First-principles data

CH₃C adlayer on Si-terminated NiSi₂(111), supercell area of 1.15 nm² / r²SCAN+rVV10//rev-vdW-DF2 (remark: not checked against measurements) / E_form per adsorbate (mean, 0.9 nm⁻², reference states CH₄(g), H₂(g)) 2.86 eV
gas-phase EI fragmentation pathway RuCl₂ + e⁻ → RuCl + Cl⁺ + 2e⁻ / PBE0-D3(BJ)//ωB97X-D3(BJ) (remark: not checked against measurements) / thermodynamic threshold (T = 0 K) 16.97 eV
Ni(CH₂CHCH₂)(CH₂CCH₂)* → Ni(CH₂CHCH₂)* + CH₂CCH₂* over Ni-terminated δ-Ni₂Si (100) (b < a < c) / harmonic transition-state theory on optB88-vdW//rev-vdW-DF2 (remark: the same calculation in rev-vdW-DF2 missed its lab check on barriers) / log10 kf(200 °C) in s⁻¹ 7.3 / log10 kf(300 °C) in s⁻¹ 8.3 / log10 kf(400 °C) in s⁻¹ 8.9 / log10(k_rev/s⁻¹) at 300 °C, per site at unit coverages 9.0
HF-dosed SiO₂ (0001) surface (α-quartz, initially 9.7 geminal Si-OH per nm²) after adsorption of 4.2 HF per nm², reaction HF(g) → HF(surface, split or whole), 1.44 nm² supercell / RPBE//r²SCAN+rVV10 (remark: not checked against measurements; a rebuilt layer, which a real surface needn't reach) / average ΔE of reaction over the coverage range from zero to the present coverage -0.54 eV / mean reaction energy between 2.8 nm⁻² and this coverage -0.53 eV
NH₂/NH-terminated amorphous Si₃N₄ (4.3 NH₂/nm², 4.3 NH/nm²), 1-hexene adsorbed, surface cell area 1.16 nm² / transition-state theory on ωB97M-V//r²SCAN+rVV10 (remark: not checked against measurements; one patch of a glass that a learned potential made; the slab has a lower form) / Arrhenius Ea for molecular desorption at 250 °C 0.61 eV / lg(k_des/s⁻¹), molecular desorption, T = 150 °C 9.5 / lg(k_des/s⁻¹), molecular desorption, T = 250 °C 10.9 / lg(k_des/s⁻¹), molecular desorption, T = 350 °C 11.8 / lg(k_des/s⁻¹), molecular desorption, T = 450 °C 12.5
NO/Si(100) adsorption system, bare p(2×2) substrate with buckled dimers, adsorbed as the whole molecule, 0.85 per square nanometre / r²SCAN+rVV10 (remark: this method missed its lab check) / ΔE_ads (negative means binding) -2.22 eV
self-trapped-hole peroxide state (q = +2) in a-In-Ga-Zn-O with In:Ga:Zn = 2:1:2, on atoms up to a few Å from a valence-band-edge O atom initially bound to In at 2.02 and 2.08 Å and to Zn at 2.14 Å, Fermi energy at the conduction band edge, with respect to the perfect film / HSE06 (remark: a learned potential made the glass; not checked against measurements, and a related check on crystals missed; one site in one model; includes a lasting rearrangement of the glass) / formation energy of the defect in the +2 charge state 2.88 eV
P42/nmc ZrO₂ containing 6.25 cation% La, 6.25 cation% Y and compensating vacancies on 3.12% of O sites, cell and ions relaxed to zero stress, single Zr₂₈La₂Y₂O₆₂ SQS cell / r²SCAN+rVV10 (remark: this method missed its lab check) / mean static dielectric constant at fixed strain 34.8 / lowest eigenvalue of the clamped static dielectric tensor 24.3 / second-largest principal static permittivity at constant strain 35.5 / highest principal static relative permittivity at constant strain 44.5